{"compound": "Al1 O6 Sb1 Sr2", "space_group": "I4/m, #87", "method": "HSE06 hybrid DFT", "formation enthalpy [eV/atom]": -2.59}
{"compound": "Ca1 In1 Sn2", "space_group": "P4/mmm, #123", "method": "isotropic Eliashberg theory in PBEsol", "superconducting critical temperature Tc from the isotropic Eliashberg equations [K]": 3.0}
{"compound": "CaTiGeO5", "space_group": "P21/c", "method": "r2SCAN meta-GGA", "density ρ [g/cm³]": 4.12, "energy above the convex hull of competing phases [meV per atom]": -16, "atomisation energy per atom [eV/atom]": 5.97}
{"compound": "Ga1 Pt1", "space_group": "P63/mmc, #194", "system": "element: Ga", "method": "r2SCAN meta-GGA", "main component Vzz of the gallium EFG tensor [10²¹ V/m²]": 3.10, "Ga quadrupolar asymmetry parameter ηQ": 0.00, "⁶⁹Ga quadrupole coupling constant [MHz]": 12.81, "⁶⁹Ga nuclear quadrupole resonance frequency [MHz]": 6.40}
{"compound": "Cs1 Lu1 O6 Sn2", "space_group": "P63/mcm, #193", "method": "r2SCAN meta-GGA", "ion-clamped dielectric constant": 2.93, "min ω_opt(Γ) [cm^-1]": 7, "frequency of the highest optical mode at the Γ point (LO–TO splitting included) [cm^-1]": 580}
{"compound": "Ca1 F6 Sn2", "space_group": "P-1, #2", "method": "HSE06 hybrid DFT", "theoretical band gap [eV]": 4.30}
{"compound": "RbCu3Br2Cl2", "space_group": "C2", "method": "r2SCAN+rVV10", "net magnetic moment μ [μ_B/atom]": 0.00}
{"compound": "BiSF", "space_group": "Pnma", "method": "r2SCAN+rVV10", "mean atomic volume [A^3/atom]": 18.7}
{"compound": "F6 Li3 U1", "space_group": "P4mm, #99", "method": "r2SCAN+U", "remark": "the magnetic order is undecided", "largest atomic magnetic moment [μB]": 2.49, "saturation magnetisation μ_0M_s [T]": 0.29, "E(lowest non-FM order) − E(FM) [meV per magnetic atom]": 0.0}
{"compound": "As1 S3 Sb1", "space_group": "Pna21, #33", "method": "r2SCAN+D4", "mean atomic volume [A^3/atom]": 27.1}
{"compound": "CsSnSb", "space_group": "Pnma", "method": "r2SCAN+rVV10", "density ρ [g/cm³]": 4.54, "atomisation energy per atom [eV/atom]": 2.74}
{"compound": "Ca1 Cu1 Si1", "space_group": "P-6m2, #187", "method": "r2SCAN meta-GGA", "Allen-Dynes logarithmic average frequency ωln calculated with the r2SCAN functional [meV]": 18.8, "London magnetic penetration depth of the defect-free crystal from r2SCAN [nm]": 43, "intrinsic coherence length ξ0 from r²SCAN [nm]": 6187, "electron–phonon coupling constant times mean square phonon energy in r2SCAN [meV²]": 192}
{"compound": "cubic barium silicide", "method": "r2SCAN meta-GGA", "net magnetic moment μ [μ_B/atom]": 0.00}
{"compound": "Cd1 O2 Zn1", "space_group": "I-42d, #122", "method": "r2SCAN meta-GGA", "electron band mass [mₑ]": 0.11}
{"compound": "potassium dititanate", "space_group": "C2/m, #12", "system": "gap: G0W0", "method": "the Bethe-Salpeter equation (on r2SCAN's bands)", "Bethe-Salpeter binding energy Eb of the first singlet exciton [eV]": 1.514, "energy of the first bright exciton relative to the lowest singlet exciton [meV]": 0.000, "energy of the first non-dark singlet exciton relative to the lowest singlet [meV]": 0.000, "total oscillator strength per unit volume of the lowest-energy bright exciton [per nm³]": 0.13, "oscillator strength of the first bright exciton along its strongest polarization direction [per nm³]": 0.4, "singlet–triplet energy gap ΔEST [meV]": 46.6}
{"compound": "Zr2TiGeO8", "space_group": "Cmmm", "method": "r2SCAN, of the electrons alone, at long wavelengths", "refractive index n": 2.275, "Δn": 0.159}